First-principles data

Crystal; Symmetry; Theory; Total magnetic moment per atom [Bohr magnetons per atom]
MoSI; #216; r²SCAN+rVV10; 0.00
L13 Pt3Cu; -; r²SCAN; 0.00